{"compound": "AsBaMn2Sb", "space_group": "I4mm, tetragonal", "method": "PBEsol", "remark": "not the ground state", "DOS near EF (about ±0.2 eV) [states/eV per atom]": 0.689, "spin polarisation of the electronic states near the Fermi level [%]": -16.97, "largest atomic spin magnetic moment [Bohr magnetons]": 2.125}
{"compound": "NbSi6VW", "space_group": "Fmm2, orthorhombic", "method": "r2SCAN", "DOS near EF (about ±0.2 eV) [states/eV per atom]": 0.300}
{"compound": "S4Te2Zr3", "space_group": "P-3m1, trigonal", "system": "-1% biaxial strain in the (0001) plane", "method": "HSE06", "DOS near EF (about ±0.2 eV) [states/eV per atom]": 0.163}
{"compound": "AuInTiZn", "space_group": "F-43m, cubic", "method": "r2SCAN", "DOS near EF (about ±0.2 eV) [states/eV per atom]": 0.726, "average Fermi velocity [10⁵ m/s]": 2.703, "free-carrier plasma energy averaged over all directions [eV]": 3.594, "directionally averaged resistivity–mean free path product [10⁻¹⁶ Ω m²]": 14.71}
{"compound": "ZrTiTe4", "space_group": "P2/m", "system": "-2% uniaxial strain along [001]", "method": "r2SCAN+D3(BJ)", "remark": "doubtful", "DOS near EF (about ±0.2 eV) [states/eV per atom]": 0.302}
{"compound": "Mo2TaV", "space_group": "C2/m, monoclinic", "method": "AM05", "DOS near EF (about ±0.2 eV) [states/eV per atom]": 0.812, "average Fermi velocity [10⁵ m/s]": 5.436}
{"compound": "AgPt", "space_group": "P-6m2, hexagonal", "method": "LDA", "DOS near EF (about ±0.2 eV) [states/eV per atom]": 0.394, "average Fermi velocity [10⁵ m/s]": 8.758}
{"compound": "GeSe", "space_group": "I4/mmm, tetragonal", "system": "at 2 GPa", "method": "MS2", "DOS near EF (about ±0.2 eV) [states/eV per atom]": 0.154, "average Fermi velocity [10⁵ m/s]": 6.129}
{"compound": "BaPt2In", "space_group": "R-3m", "method": "HSEsol+SOC", "DOS near EF (about ±0.2 eV) [states/eV per atom]": 0.383, "average Fermi velocity [10⁵ m/s]": 5.542}
{"compound": "BaIn2", "space_group": "Imma, orthorhombic", "system": "-1.5% biaxial strain in the (001) plane", "method": "LDA", "DOS near EF (about ±0.2 eV) [states/eV per atom]": 0.280}
{"compound": "CHf3O2", "space_group": "Immm, orthorhombic", "system": "+2% biaxial strain in the (001) plane, other dimensions held", "method": "SCAN", "DOS near EF (about ±0.2 eV) [states/eV per atom]": 0.303}
{"compound": "Hf2Zn2Sn", "space_group": "Cmmm", "method": "r2SCAN+rVV10+SOC", "DOS near EF (about ±0.2 eV) [states/eV per atom]": 0.435}
{"compound": "Mg2Si2Sr", "space_group": "I4/mmm, tetragonal", "method": "r2SCAN", "DOS near EF (about ±0.2 eV) [states/eV per atom]": 0.239, "free-carrier plasma energy averaged over all directions [eV]": 2.572, "in-plane Drude plasma frequency [eV]": 2.504, "Drude plasma energy ħω_p along the c axis [eV]": 2.704, "basal-plane ρλ [10⁻¹⁶ Ω m²]": 42.98}
{"compound": "AgCuFe2O4", "space_group": "P-6m2, hexagonal", "method": "optB88-vdW", "DOS near EF (about ±0.2 eV) [states/eV per atom]": 0.824, "spin polarisation of the electronic states near the Fermi level [%]": -95.39, "largest atomic spin magnetic moment [Bohr magnetons]": 0.986}
{"compound": "gamma'-CMo", "space_group": "P6_3/mmc, hexagonal", "system": "at 4 GPa", "method": "PBEsol", "DOS near EF (about ±0.2 eV) [states/eV per atom]": 0.343}
{"compound": "Y2LuAlO", "space_group": "P4/mmm", "system": "at 5 GPa", "method": "MS0", "DOS near EF (about ±0.2 eV) [states/eV per atom]": 0.561}
{"compound": "In4N3Sb", "space_group": "Pm-3m, cubic", "method": "LAK", "DOS near EF (about ±0.2 eV) [states/eV per atom]": 0.446}
{"compound": "MoNb2CN2", "space_group": "I4/mmm", "method": "PBEsol", "DOS near EF (about ±0.2 eV) [states/eV per atom]": 0.511, "VRH shear modulus G [GPa]": 153.7, "polycrystalline Young's modulus (Hill) [GPa]": 397.1, "stiffness matrix element C11 [GPa]": 553.1, "stiffness matrix element C12 [GPa]": 311.6, "stiffness matrix element C13 [GPa]": 139.6}
{"compound": "Zr2Te", "space_group": "P-3m1", "method": "HSE06", "DOS near EF (about ±0.2 eV) [states/eV per atom]": 0.292, "average Fermi velocity [10⁵ m/s]": 2.219}
{"compound": "CV2", "space_group": "P-3m1, trigonal", "system": "+1% uniaxial strain along [0001]", "method": "SCAN", "DOS near EF (about ±0.2 eV) [states/eV per atom]": 0.423, "average Fermi velocity [10⁵ m/s]": 2.261, "strain energy [meV atom⁻¹]": 1.082, "uniaxial stress σ (positive in tension) [GPa]": 4.536}
{"compound": "F3OW", "space_group": "Cmcm, orthorhombic", "system": "+2.4% biaxial strain in the (100) plane", "method": "r2SCAN+rVV10", "DOS near EF (about ±0.2 eV) [states/eV per atom]": 0.739, "strain energy [meV atom⁻¹]": 18.38, "average in-plane stress (σxx + σyy)/2 (tensile > 0) [GPa]": 9.410}
{"compound": "CaAgGa3", "space_group": "I-4m2", "method": "LDA", "DOS near EF (about ±0.2 eV) [states/eV per atom]": 0.349}
{"compound": "Ca2DyO3", "space_group": "P-3m1, trigonal", "method": "PBEsol+SOC", "DOS near EF (about ±0.2 eV) [states/eV per atom]": 0.798, "largest atomic spin magnetic moment [Bohr magnetons]": 4.399, "largest single-atom μ_orb (magnitude) [Bohr magnetons]": 2.958}
{"compound": "AlFe2Si", "space_group": "P4/mmm, tetragonal", "system": "-1.2% biaxial strain in the (100) plane", "method": "PBEsol", "DOS near EF (about ±0.2 eV) [states/eV per atom]": 0.865, "average Fermi velocity [10⁵ m/s]": 2.820, "strain energy [meV atom⁻¹]": 3.887, "average in-plane stress (σxx + σyy)/2 (tensile > 0) [GPa]": -4.896}